1. AsO4Ru [I41md, No. 109], N_O (next to 2 As and 1 Ru), 1 in 16: r²SCAN+D3(BJ)-ATM substitutional energy 2.5 eV
2. Hf3Si2 [P4/mbm], Ru substituting for Hf (4-fold site), 1 in 24: MS0 (remark: doubtful: it includes the strain energy of another functional's geometry) substitutional energy 0.2 eV
3. MoNi5Pt6 [Cmmm, No. 65], Fe_Pt (next to 2 Mo, 6 Ni and 4 Pt), 1 in 18: r²SCAN (remark: doubtful) substitutional energy 0.0 eV
4. Cu2In2S5Zn [P1, No. 1], Hg_In (site 1 of 2), 1 in 8: r²SCAN substitutional energy 1.6 eV
5. AsHgPd5 [P4/mmm, No. 123], Ni_Pd (12-fold site), 1 in 20: r²SCAN substitutional energy 1.0 eV
6. Se10Sn2TiZr2 [P3m1, No. 156], Sb_Sn (site 1 of 2), 1 in 6: rVV10 substitutional energy 0.6 eV
7. Ba2O6RuTa [Cmmm, No. 65], F_O (next to 2 Ru), 1 in 18: HSE06 substitutional energy -1.2 eV
8. Al3Pd5 [Pbam, No. 55], Au_Pd (next to 5 Al and 7 Pd), 1 in 20: PET-OMat-S (machine-learned potential) substitutional energy 0.7 eV
9. Au3GeLa [P1, No. 1], Al_Ge, 1 in 7: BLYP (remark: doubtful: it includes the strain energy of another functional's geometry) substitutional energy -1.1 eV
10. C5Hf2Nb2V [R3m, No. 160], Ti_V, 1 in 4: r²SCAN substitutional energy -1.2 eV
11. AlAu2Zr3 [Fd-3m, No. 227], Zn_Au, 1 in 8: PET-OMat-S (machine-learned potential) substitutional energy 0.4 eV
12. AuCr4GaS8 [F-43m, No. 216], Co_Au, 1 in 4: SevenNet-0 (machine-learned potential) (remark: not the ground state) substitutional energy 0.2 eV
13. AsB4P2Sb [Cm, No. 8], S_As, 1 in 4: PET-OMat-S+D3(BJ) (machine-learned potential) substitutional energy 0.6 eV
14. Ga3InSe4, Ge_Ga (site 3 of 3) in a sheet, 1 in 12: PET-MAD-S 1.6+D3(BJ) (machine-learned potential) substitutional energy 1.4 eV
15. Hg5SeTe5Zn [P1, No. 1], Bi_Te (site 4 of 5), 1 in 15: PET-OMat-S (machine-learned potential) substitutional energy 1.2 eV
16. Bi2KNa2Rb3 [P3m1, No. 156], Se_Bi (site 1 of 2), 1 in 8: r²SCAN substitutional energy -0.9 eV
17. B3 MgSe, Ti_Mg, 1 in 27: r²SCAN+D3(BJ) (remark: doubtful: it includes the strain energy of another functional's geometry) substitutional energy 1.5 eV
18. tetragonal Pt2Si, Cu_Si, 1 in 8: r²SCAN+rVV10 (remark: doubtful: the cell's symmetry or starting geometry may have kept it from a lower structure) substitutional energy 1.5 eV
19. GaNiPd [P4/nmm, No. 129], Al_Ga, 1 in 8: r²SCAN substitutional energy -0.4 eV
20. LiNbO3-type O3SnZn [R3c, No. 161], Ta_Zn, 1 in 8: HSE06 (remark: doubtful: it includes the strain energy of another functional's geometry) substitutional energy 0.2 eV
21. Cu2Sb-type AlGeMn, Li_Al, 1 in 8: PBEsol substitutional energy 0.0 eV
22. Bi2STeCl2 [P3m1], O substituting for Cl (site 1 of 2), 1 in 8: mBEEF (remark: doubtful: it includes the strain energy of another functional's geometry) substitutional energy 1.0 eV
23. Al4BaSr [F-43m, No. 216], K_Sr, 1 in 4: r²SCAN+SOC substitutional energy 1.2 eV
24. Ge2NbSc2Ti [P-4m2, No. 115], Ta_Sc, 1 in 8: PET-MAD-S 1.6 (machine-learned potential) substitutional energy 1.2 eV